At the r²SCAN+rVV10 level, the (001) surface of NH4Sn(SO4)F [P21/c] (ending in HO (out of HO2) over O, NS (out of NHS), H (out of NHS), O, 2 H, F, O (out of HO2), Sn, Sn, HO2, F, O, 2 H, O, NHS, NHS, O, 2 H, O, F, HO2 and Sn) shows a surface energy per unit area of 0.45 J m⁻².